Computed values

With DFT (r2SCAN), we obtain for C_O–S_O in monoclinic HfO₂ (charge 0, on the O site with 3 Hf at 2.04 to 2.14 Å and the O site with 4 Hf at 2.14 to 2.25 Å, atom: C with 1 S at 1.82 Å and 4 Hf at 2.18 to 2.62 Å, part of the defect) a ground-state Bader charge of C of -1.39 e.
Calculations on NbN (space group No. 225) (under (110)[11̄0] shear, all other stress components relaxed) with DFT (r2SCAN) (remark: in r2SCAN the structure is unstable, or nearly so, even before it's strained) yield a volumetric strain at a shear strain of 1.4% of 0.0 %, a volumetric strain at a shear strain of 3.5% of 0.2 %, a volumetric strain at a shear strain of 7% of 0.8 %, a volumetric strain at a shear strain of 10.5% of 1.8 %, a volumetric strain at a shear strain of 14% of 3.1 % and a volumetric strain at a shear strain of 17.5% of 4.6 %.
With r2SCAN+rVV10, we obtain for tetragonal (P42/nmc) ZrO2 with Se on 1.56% of the anion sites (variable-cell relaxation to zero stress, Zr₃₂O₆₃Se supercell) (remark: not checked against measurements; the tetragonal cell is distorted, and is tetragonal only on average) a shortest pseudocubic lattice parameter of 5.118 angstrom, an intermediate pseudocubic lattice constant of 5.119 angstrom and a max(a_pc, b_pc, c_pc) of 5.264 angstrom.
Calculations on a Zn atom (bonded to 4 O; to 3 O without the defect; 3.69 Å from the defect) at interstitial H (charge -1; as H on metal; nearest metals Zn at 1.7 Å, Zn at 1.8 Å, Ga at 2.2 Å, Zn at 2.9 Å and Zn at 3.1 Å) in a-InGaZnO (In:Ga:Zn = 1:1:2) with HSE06 on r2SCAN geometries (remark: such values missed their lab check; a learned potential made the glass; usually not the lowest form at this charge; includes a lasting rearrangement of the glass) yield a C_Q(⁶⁷Zn) of -22.6 MHz.
Calculations on the reaction O-AlMe(OiPr)* + H → O-Al(OiPr)(CH2)* + H2 (hydrogen abstraction by a radical; following O-H* + AlMe2(OiPr) → O-AlMe(OiPr)* + CH4; the grafted Al is bonded to one O and one OH of the surface) on hydroxylated α-cristobalite SiO₂(101) with 4.9 single silanols per nm² (surface cell area 1.63 nm²) with r2SCAN+rVV10 (remark: not checked against measurements) yield an energy barrier measured from the adsorbed state of 0.17 eV, a ΔE_TS with reactants at infinite separation as reference of 0.07 eV, a barrier for the back reaction of the adsorbed products of 0.37 eV and an effective energy barrier including the desorption step (largest climb from any state to any later state) of 0.17 eV.
With harmonic transition-state theory on r2SCAN+rVV10//rev-vdW-DF2, we obtain for the reaction Ir(Me-amd)(CO)2* → Ir(CH3NC(CH2)NCH3)(CO)2* + H* on Si-terminated IrSi(011) (axes b < a < c) (Me-amd: N,N'-dimethylacetamidinate) (remark: the same calculation in rev-vdW-DF2 missed its lab check on barriers) a log10 k_f(200 °C) in s⁻¹ of 1.2, a log10 k_f(300 °C) in s⁻¹ of 3.1, a log10 k_f(400 °C) in s⁻¹ of 4.4, a log10 of the reverse rate constant in s⁻¹ at 300 °C, per site at unit coverages of 2.4 and a log10 of the reaction probability per gas-surface collision at 300 °C of 0.0.
With DFT (r2SCAN), we obtain for the 30° partial dislocation of Shockley type in SiC (space group No. 216) (Burgers vector 1/6⟨112⟩, line along ⟨110⟩, glide plane (111), core structure: shuffle set, without the glide set's core column, dipole array with cores 14 Å apart) (remark: not checked against measurements; the cell has little or no gap, so it may not be converged) a lower end of the bond-angle range at the C core of 99 degrees and a θ_max at the C core of 121 degrees.
Calculations on an O atom (bonded to 2 Ga and 1 Zn at 1.87 to 2.00 Å) in amorphous InGaZnO4 (cooled at 270 K/ps) (defect-free, quenched sample 3) with LAK on r2SCAN geometries (remark: such values missed their lab check; a learned potential made the glass) yield a ¹⁷O quadrupolar coupling constant C_Q of 5.37 MHz.